Simulation summary

orthorhombic La3ZnO in Imma, orthorhombic, neutral C in an interstitial position, 30-site supercell by HSE (remark: doubtful: the cell, or its vacuum, may be too small for this result) -> N(E) within ~0.4 eV of EF 0.506 states/eV per atom
Y4SiPTe2 in P2/m, Sn substituting for Si, 1 in 4 by GGA-PBEsol -> N(E) within ~0.4 eV of EF 0.289 states/eV per atom
WMoC in Pca21 by BLYP -> N(E) within ~0.4 eV of EF 0.542 states/eV per atom
monoclinic NbW3S3Se5 in Cm, monoclinic by HSE06+D3(BJ) -> N(E) within ~0.4 eV of EF 0.223 states/eV per atom
trigonal Y3AgIn3Ge2 in P31m, trigonal by r²SCAN -> N(E) within ~0.4 eV of EF 0.424 states/eV per atom
hexagonal Mn3Fe3Ge2 in P-6m2, hexagonal, substitutional Al on the Ge site (site 1 of 2), 1-in-6 replacement by r2SCAN+rVV10 -> N(E) within ~0.4 eV of EF 0.708 states/eV per atom, spin polarization around the Fermi energy -36.34 %, M_tot per cell 53.18 μ_B, largest local magnetic moment (spin contribution) 3.421 μ_B
tetragonal BaPdSn3 in I4mm, tetragonal, neutral Pd self-interstitial, 25-site supercell by rev-vdW-DF2 -> N(E) within ~0.4 eV of EF 0.327 states/eV per atom
Nb6NiCu in I4/mmm, neutral Ni vacancy, 32-atom cell by HSE -> N(E) within ~0.4 eV of EF 0.738 states/eV per atom